First-principles data

crystal & space group & case & theory & energy of cleavage [J/m2] \\
\hline
orthorhombic astatine & No. 64 & nanosheet, 1-layer slab & HSE06+D3 & 0.15 \\